[PBE] TiIrAl (Pnma): formation energy = -0.81 eV/atom
[r2SCAN] Zr2RuCd (P4/mmm): density = 8.43 g/cm³, cohesive energy = 5.06 eV/atom, states at Fermi level = 0.61 per eV per atom
[PBE] TbRhIn5 (#123): bulk modulus = 70 GPa
[r2SCAN] ThMnPN (#129): largest atomic moment = 3.70 μB, magnetisation = 0.00 T, lead of parallel spins over the best other order = -509 meV per magnetic atom
[r2SCAN] WRuB2 (#26): net magnetic moment = 0.00 μB/atom
[HSEsol] RbAlS2 (#15): calculated least direct gap = 4.36 eV, density = 2.64 g/cm³, energy above competing phases = 20 meV/atom
[r2SCAN] K3NaRu2O8 (#164): formation energy = -1.47 eV/atom
[r2SCAN] VReRuGe (#216): formation energy = -0.27 eV/atom
[r2SCAN] LiAlSiO4 (#7): electronic permittivity = 2.46, lowest optical vibration at Γ = 160 cm⁻¹, highest vibration at Γ, with the longitudinal shift = 1100 cm⁻¹
[r2SCAN] K4Au5Bi (#12): density = 7.85 g/cm³, energy above competing phases = 53 meV/atom, cohesive energy = 2.64 eV/atom, states at Fermi level = 0.24 per eV per atom
[r²SCAN+U] Ni9O10 (#2): density = 6.39 g/cm³, states at Fermi level = 0.11 per eV per atom
[r²SCAN+U] MnO (#166): density = 5.36 g/cm³, energy above competing phases = 38 meV/atom; vs measured: MnO (Fm-3m): density = 5.44 g/cm³ (given as specific gravity)
[HSE06] K4Ta3NbO12 (#166): calculated band gap = 4.79 eV
[r2SCAN] Mg7PdPb4 (#215): volume = 25.9 Å³/atom
[r2SCAN] RbMn2FeS4 (P2): net magnetic moment = 0.62 μB/atom
[r²SCAN+D3] ordered Mg0.25Cd0.75Te (#160): net magnetic moment = 0.00 μB/atom
[r2SCAN] KVMoO6 (#62): density = 3.71 g/cm³, energy above competing phases = 8 meV/atom, cohesive energy = 5.48 eV/atom
[r²SCAN+rVV10] VOF2 (Cc): density = 3.67 g/cm³, energy above competing phases = 23 meV/atom, cohesive energy = 5.40 eV/atom; vs measured: VOF2 (phase not stated): density = 3.396 g/cm³ (293 K, pycnometry)
[r²SCAN+rVV10] GdTe2O5Cl (#129): largest atomic moment = 6.93 μB, magnetisation = 0.00 T, lead of parallel spins over the best other order = -1 meV per magnetic atom
[r2SCAN] LuB2C4 (#51): density = 5.99 g/cm³, cohesive energy = 7.01 eV/atom, states at Fermi level = 0.112 per eV per atom
[r2SCAN] cubic CdO2 (#205): formation energy = -0.67 eV/atom
[PBE] AgS4 (#5): density = 2.66 g/cm³, cohesive energy = 2.92 eV/atom
[HSE06] CsPF6 (R-3m): calculated band gap = 10.00 eV
[r2SCAN] MgMnO2(OH)2 (#6): volume = 7.8 Å³/atom